Calculations on wurtzite AlN with 16.7% Sc on the cation sublattice ((0001) film, ε$_{xx}$ = ε$_{yy}$ = -2%, single SQS cell (Al$_{40}$Sc$_8$N$_{48}$)) with r2SCAN+rVV10 yield a volume/cation of 21.37 Å3, an axial ratio c/a of 1.630, an average internal parameter u of 0.3795 and an in-plane film stress, averaged over the two in-plane directions (tensile > 0) of -8.4 GPa.
Calculations on cubic rocksalt (B1) Ga$_{0.75}$Sc$_{0.25}$N with 8.33% aluminum substitution on the cation sublattice (stress-free, Ga$_{32}$Sc$_{12}$Al$_4$N$_{48}$ SQS supercell, one configuration) with r2SCAN+rVV10 yield a volume/cation of 19.55 Å3.